| crystal | symmetry | system | method | result |
|---|---|---|---|---|
| Mo2Li2O7 | P-1, triclinic | (10-1)-oriented surface | r2SCAN+U+rVV10 | VBM depth below vacuum 7.50 eV |
| NaTi2Ta2N5 | C2/m | - | r²SCAN | atomic volume 10.1 Å^3/atom |
| Nd2O3 | R-3c, rhombohedral | (10-14)-oriented surface | r²SCAN | surface energy γ 1.18 J m⁻² |
| ordered FeAs0.5P1.5 | Pm, monoclinic | - | r2SCAN+rVV10 | G 159 GPa; Young's modulus E 369 GPa |
| Cu24Ge7Se | Imm2, orthorhombic | - | GGA-PBEsol | bulk modulus 145 GPa |
| V3Ca2Sr3O13 | P-1, triclinic | - | r2SCAN+U | atomic volume 14.5 Å^3/atom |
| Pd6AsS | Pmc21, orthorhombic | - | HSE | E_form -0.39 eV atom⁻¹ |
| V2MnTl3KTeO12 | P1, triclinic | - | r²SCAN | largest atom-resolved magnetic moment 2.53 μ_B; saturation magnetization 0.00 T; FM stabilisation energy against the most favourable competing order -2 meV per magnetic atom |